Crystal	Symmetry	System	Method	Remark	Result
(010)-oriented ZrPt$_6$Zn$_5$ surface	Cmmm	12.0 Å film	r2SCAN+SOC	-	density of states within about 0.2 eV of the Fermi energy 0.496 states/eV per atom
(100)-oriented Mg$_2$CdZn$_2$Se$_5$ surface	I$\bar{4}$m2	4.1 Å film	r2SCAN-L	doubtful: it includes the strain energy of another functional's geometry	E$_{surf}$ 0.36 J/m2
Au2Ni3Sn2	R-3m	(10-11) surface, 11.0 Å film	HSE	-	density of states within about 0.2 eV of the Fermi energy 0.402 states/eV per atom
(001)-oriented Ni$_5$GeAs$_2$ surface	Immm	16.8 Å film	r²SCAN	-	mean nearest-neighbour (NN) spacing 2.360 Å; separation of the film's two opposite outermost atomic planes 15.82 Å; closest atom–atom distance 2.319 Å